Simulation summary

According to r2SCAN with half a core hole, an O atom (neighbours Ga at 1.88 Å (which has 5 O), Ga at 1.89 Å (4 O), In at 2.09 Å (6 O), Zn at 2.27 Å (5 O)) in amorphous mixed oxide of indium, gallium and zinc in the atomic proportions 2:3:1 (defect-free, quenched sample 8, 1 eV broadening, energy scale calibrated to ZnO's measured peak) (remark: such values missed their lab check; a learned potential made the glass) has a X-ray absorption onset E_onset at the O K edge (0.25 Mb criterion) of 532.39 eV, an O K-edge absorption centroid position in the 528–548 eV window of 539.38 eV, a X-ray absorption peak energy Ep (O K edge, 1st of 2 peaks) of 534.9 eV and an O K-edge absorption peak energy (2nd of 2 peaks) of 539.1 eV.

According to PBEsol, Al diffusion along the coincidence interface of Ru(0001) with Si-terminated 3C-SiC(111) (matched at 4:3 surface cells, rotated by 30°, SiC strained by 1.4% and 1.4%) (remark: the same calculation in r2SCAN missed its lab check; an idealized interface; metastable, as the host can rebuild around the defect) has a minimum activation energy over directions, referenced to bulk diffusion of -1.16 eV and a Qgb,min − Q_bulk + E_seg of -1.75 eV.

According to HISS, interstitial O near the a-HfO2/a-Al2O3 interface (5.8 Å into the amorphous HfO2 from interface 1, bonded to 3 Hf + 1 O at charge +2, bonded to 4 Hf at charge -2) (remark: one site in one model; a metastable level in HSE06; the same calculation in HSE06 missed its lab check) has an ε(+2/+1) − E_VBM, a-HfO2 of 1.78 eV and an ε(+1/0) − E_VBM, a-HfO2 of 1.37 eV.

At the DD-PBE0 on HSE06 geometries level, a Nb-for-Si substitution in beta-Si3N4 (P6_3/m) (charge -1, spin 1, about Cs symmetry, nucleus: Si with 4 N at 1.66 to 1.76 Å, 3.03 Å from the atom with the most spin, mean of 2 alike) shows a spin density integrated over the atom's Voronoi cell of 0.019 electrons.

At the ωB97M-V/SMD//B3LYP-D4 level, the aqueous cleavage of the Ge-H bond of GeH2(SiH3)-H (a cluster model of SiGe) by OH⁻ with N(CH3)4⁺ (3 further explicit waters, etchant at 1 mol/L, its parts already together, direct path with no adduct) (remark: this method missed its lab check; the change with temperature is unreliable; rough, as its top isn't a saddle; ωB97M-V's barriers for Ge and SiGe are far above those from measured etch rates) shows a ΔG‡ at 80 °C (maximum rise in G from the reactants or any prior minimum) of 123.8 kJ mol⁻¹ and a log10 of the per-bond transition state theory rate in s⁻¹ at 80 °C with 1 M preformed etchant complex of -5.4.

At the r2SCAN on r2SCAN+rVV10 geometries level, a C atom (bonded to 3 H and Al) of intact adsorbed AlMeCl2 on dimerized Si(100) (2×1) fully covered by OH/H pairs, one per dimer, with the OH groups in line along one side of the row (coverage 0.85 per nm²) (remark: the surface is metastable, as it has a lower form) shows a ground-state partial charge on C from Bader analysis of -0.70 e, an atoms-in-molecules (AIM) charge on C with the core vacancy present and its charge counted of -1.39 e and a change in adsorbate Bader electron population from the ground state to the core-hole state (overestimates electron transfer) of 0.08.

According to r2SCAN on r2SCAN+rVV10 geometries, an N atom (in C8H23HfN4; bonded to 2 C and Hf; N-C 1.45 to 1.46 Å, N-Hf 2.07 Å; one of 2 alike) of reacted Hf(NMe2)4 (split into C8H23HfN4 (on C) and H (on C)) on bare diamond(100) with an (2×1) reconstruction of symmetric dimers (coverage 0.99 per nm²) (remark: other products may be lower) has a ground-state partial charge on N from Bader analysis of -1.27 e, an atoms-in-molecules (AIM) charge on N with the core vacancy present and its charge counted of -1.20 e and a change in adsorbate Bader electron population from the ground state to the core-hole state (overestimates electron transfer) of 0.21.

At the r2SCAN level, a native O interstitial next to a Nb-for-Hf substitution in monoclinic HfO2 (charge -1, atom: Hf with 8 O at 2.04 to 2.36 Å, 2.2 Å from the defect) shows a ground-state q_Bader(Hf) of 2.65 e and a change in Hf Bader charge relative to the perfect crystal of 0.00 e.